Calculated properties

H adatom on free-standing monolayer 2H-WTe2 / dielectric-dependent range-separated hybrid r2SCAN / q at EF = E_VBM + Eg/2 1 e / maximum stable defect charge q_max 1 e / minimum stable charge state -1 e
cross-layer Mo_TeV_Te complex in suspended monolayer 2H-MoTe2 / rev-vdW-DF2 / q at EF = E_VBM + Eg/2 0.00 e
Au_ads on free-standing monolayer penta-PdSe2 / dielectric-dependent range-separated hybrid r2SCAN / q at EF = E_VBM + Eg/2 0.00 e / maximum stable defect charge q_max 1 e / minimum stable charge state -1 e
interstitial vanadium inside the layer in free-standing monolayer 2H-WS2 / r2SCAN+rVV10 / q at EF = E_VBM + Eg/2 0.00 e
Si on Se's site in free-standing monolayer 1T-PtSe2 / rev-vdW-DF2 / q at EF = E_VBM + Eg/2 0.00 e
Ru_Se in free-standing monolayer 2H-WSe2 / r2SCAN+rVV10 / q at EF = E_VBM + Eg/2 0.00 e
C adatom on free-standing monolayer 2H-MoS2 / r2SCAN+rVV10 / q at EF = E_VBM + Eg/2 0.00 e
palladium adatom on free-standing monolayer hexagonal BN / HSE06 hybrid DFT / q at EF = E_VBM + Eg/2 0.00 e / maximum stable defect charge q_max 1 e / minimum stable charge state -1 e
single K adatom on a freestanding 1T-ZrS2 monolayer / HSE06 hybrid DFT / q at EF = E_VBM + Eg/2 1 e / maximum stable defect charge q_max 1 e / minimum stable charge state 0.00 e
Pd_Se in free-standing monolayer 2H-MoSe2 / dielectric-dependent range-separated hybrid r2SCAN / q at EF = E_VBM + Eg/2 0.00 e / maximum stable defect charge q_max 0.00 e / minimum stable charge state -1 e